Calculated properties

Crystal; Space group; Theory; Theoretical electronic band gap [eV]
Na2Li2SSe; R3m; LDA; 2.8